Calculated properties

a dielectric-dependent hybrid with spin–orbit coupling predicts that the LaScO3/KTaxSb1−xO3 (x = 0.75) heterojunction (substrate: LaScO3(001)) (remark: this method failed a lab check: barrier for electrons) has a band offset CBM(KTa0.75Sb0.25O3) − CBM(LaScO3) of -2.48 eV.